HSE06 predicts that Ag2Te2Se (C2/m, No. 12) (remark: doubtful: it includes the strain energy of another functional's geometry) has a formation energy of 0.0 eV per atom.